DFT results

amorphous-phase SnO2, reaction Sn-O + HBr → Sn-Br + H-O of one molecule with one Sn-O bond, once reacted, at one 1.98-Å bond, selected as giving a low product energy, whose attacked Sn carries 6 O and whose leaving O carries 2 Sn set at 125° to the bond by r²SCAN+rVV10 (remark: a learned potential made the glass; other bonds change too; the molecule falls apart with no barrier) -> net charge on the attacked Sn by Bader partitioning 2.45 e, Bader effective charge of the departing O atom -1.27 e, net atomic charge of the molecule's Br from Bader analysis -0.43 e, net Bader charge on the transferring H 0.66 e